Compound & Symmetry & Theory & Result \\
\hline
Li2PdI6 & P-31m & r²SCAN+rVV10 & volume per atom 32 A^3/atom \\
TlMnO(OH)3 & P-1 & r²SCAN+U+rVV10 & E_f -1.2 eV/atom \\